Calculated properties

monoclinic Zr3TiN4O2 (Cm)
functional: r²SCANh
remark: doubtful: the cell and its end members may not have kept one structure
mixing energy relative to Ti2N2O and Zr2N2O in the C2/m structure: 0.936 meV atom⁻¹